Calculated properties

Q: What does r²SCAN give for a Ta interstitial (Ta_i) in α-aluminium oxide (net spin 0 μB at charge +3 and 1 μB at charge +2, in a metastable form at charge +2) (remark: one charge is never the lowest (negative U); it has rearranged away from the named sites; from an extrapolated curve; such barriers missed their lab check, and real ones can be far lower)?
A: The classical capture barrier from the configuration-coordinate curves (electron capture at charge +3) is 0.45 eV.

Task: estimate the DD-r²SCAN result for Ti on Si's site next to a vacancy of N in β-Si3N4 (P63/m) (on the N site with 3 Si neighbours at a mean 1.73 Å, net spin 1 μB at charge 0 and 0 μB at charge -1) (remark: such barriers missed their lab check, and real ones can be far lower).
Answer: classical capture barrier from the configuration-coordinate curves (electron capture at charge 0) 1.66 eV, Marcus capture barrier (electron capture at charge 0) 1.79 eV, classical capture barrier from the configuration-coordinate curves (hole capture at charge -1) 2.39 eV and Marcus capture barrier (hole capture at charge -1) 1.66 eV

Q: What does HSE06 give for a substitutional vanadium impurity at the Si site complexed with a substitutional Cl impurity at the C site in 4H-silicon carbide (on the quasi-cubic site of C and the quasi-cubic site of Si, net spin 3 μB at charge +1 and 2 μB at charge 0) (remark: the spin is unsure; depends on the cell's size; from an extrapolated curve; such barriers missed their lab check, and real ones can be far lower)?
A: The classical capture barrier from the configuration-coordinate curves (hole capture at charge 0) is 2.32 eV.

Task: estimate the HISS result for C on O's site next to a vacancy of O in monoclinic HfO2 (P21/c) (on the O site with 4 Hf neighbours at a mean 2.20 Å and the O site with 4 Hf neighbours at a mean 2.20 Å, net spin 1 μB at charge -1 and 0 μB at charge -2, in a metastable form at charge -1) (remark: such barriers missed their lab check, and real ones can be far lower).
Answer: classical capture barrier from the configuration-coordinate curves (electron capture at charge -1) 0.10 eV and Marcus capture barrier (electron capture at charge -1) 0.08 eV

Q: What does HSE06 give for a substitutional Pd impurity at the Ga site (PdGa) in beta-gallia (C2/m) (on the Ga site with 6 O neighbours at a mean 2.00 Å, net spin 0 μB at charge +1 and 1 μB at charge 0) (remark: the host also self-traps holes; such barriers missed their lab check, and real ones can be far lower)?
A: The classical capture barrier from the configuration-coordinate curves (hole capture at charge 0) is 0.35 eV and the Marcus capture barrier (hole capture at charge 0) is 0.29 eV.

Q: What does r²SCAN give for Ti on Al's site in wurtzite AlN (P63mc) (net spin 0 μB at charge +1 and 1 μB at charge 0) (remark: from an extrapolated curve; such barriers missed their lab check, and real ones can be far lower)?
A: The classical capture barrier from the configuration-coordinate curves (electron capture at charge +1) is 0.28 eV.

Q: What does HSE06 give for the vacancy–Ga complex (VIn–GaIn) in cubic indium sesquioxide (on the In site with 6 O neighbours at a mean 2.19 Å and the In site with 6 O neighbours at a mean 2.19 Å, net spin 3 μB at charge +2 and 2 μB at charge +1) (remark: the same atoms are lower as another defect; the carrier changes its orbital on the way; from an extrapolated curve; such barriers missed their lab check, and real ones can be far lower)?
A: The classical capture barrier from the configuration-coordinate curves (electron capture at charge +2) is 0.19 eV.